formula  symmetry  case  theory  remark  result
chromium tin sulfide CrSnS2  R-3m  spins up-up-down  DFT-HSE06  -  D(E) averaged from about 0.4 eV below to about 0.4 eV above E_F 0.184 states/eV per atom; spin polarization P close to the Fermi level 11.15 %; maximum local spin moment 2.733 μ_B; E − E(FM start) -1.944 meV per Cr atom
niobium molybdenum oxide Nb2MoO8  Cmm2  +1% biaxial strain in the (001) plane  WC  -  computed band-gap energy 1.05 eV
potassium cobalt bromide KCoBr3  P6_3/mmc  spins ferromagnetic  r2SCAN+rVV10  -  net magnetization 0.60 μB per atom
ordered Sn0.3Si0.7  Cm  -  PET-OMat-S (machine-learned potential)  -  min. optical phonon freq. at Γ (imag. as negative) 64.81 cm⁻¹
PdSeBr  C2/m  -  DFT-HSE06  -  computed band-gap energy 1.43 eV
NiGe3S4  Pmmm  on the lattice of SnGe3S4  DFT-PBEsol  -  D(E) averaged from about 0.2 eV below to about 0.2 eV above E_F 0.460 states/eV per atom; spin polarization P close to the Fermi level -15.28 %; maximum local spin moment 0.971 μ_B
Hf6RuTeSe  P-6  -  vdW-DF-cx  -  D(E) averaged from about 0.2 eV below to about 0.2 eV above E_F 0.590 states/eV per atom
FeRh3Al2  P4/mmm  -2.4% biaxial strain in the (001) plane, other dimensions held  DFT-PBEsol  -  computed band-gap energy 0.00 eV
Bi2In2Sb2Se9  C2/m  -  r2SCAN+D3(BJ)  -  heat of formation -0.46 eV/atom
nickel cobalt germanide NiCo4Ge2  R-3m  +0.75% biaxial strain in the (0001) plane  SevenNet-l3i5 (machine-learned potential)  -  ΔE vs. the undeformed cell 1.470 meV/atom; average in-plane normal stress (+ tensile, − compressive) 2.518 GPa
lead(II) bromide  R-3m  -  MS1  doubtful  m_h* (harmonic average over directions) 1.226 m_e
intermetallic MoMnFeZn  F-43m  -4.5% biaxial strain in the (001) plane  DFT-PBEsol  -  orbital magnetic moment of the most magnetic element 0.029 μ_B